{"compound": "Sb3GaSe3STe2", "system": "sheet", "method": "DFT-PBEsol", "enthalpy of mixing from the two-dimensional end members Sb3GaSe4Te2 and Sb3GaS4Te2 of the same structure type [meV per atom]": -2.830}